DFT results

Task: estimate the transition-state theory on ωB97M-V//r2SCAN+rVV10 result for the reaction C3H9Si* + NH3 → C3H11NSi + H* at a full inhibitor layer of (dimethylamino)trimethylsilane (bound by SiMe3(NMe2) + H* → SiC3H9* + C2H7N; 2.8 per nm²) on amorphous SiO2 with 4.1 OH/nm² (1.45 nm² periodic slab, gas held at 10 Pa) (remark: r2SCAN+rVV10 missed its lab check on layers' densities and losses; one patch of a glass that a learned potential made; the loss may only thin the layer; the slab has a lower form).
Answer: log10(net TOF / s⁻¹) at 150 °C, without competing reactions -12.2, log10(net TOF / s⁻¹) at 250 °C, without competing reactions -9.9, log10(net TOF / s⁻¹) at 350 °C, without competing reactions -8.3 and log10(net TOF / s⁻¹) at 450 °C, without competing reactions -7.1